Formula & System & Functional & Remark & Core-level Pd 3d5/2 binding energy (from the Fermi level, calibrated to one measured line) [eV] & Core-level Pd 3d5/2 binding-energy shift (relative to the substrate's own line) [eV] \\
\hline
bare Pd(111) & surface Pd atom (bonded to 9 Pd, and to N and 3 Si of the adsorbate; 0.1 Å below the adsorbate-free surface's top heavy atom) beside reacted trisilylamine (split into H6NSi3 (on Pd) and 3 × H (on Pd)), coverage 0.95 per nm² & PBEsol ΔSCF on r2SCAN+rVV10 geometries & its lab check passed, but had no case like this; other products may be lower & 335.46 & 0.37 \\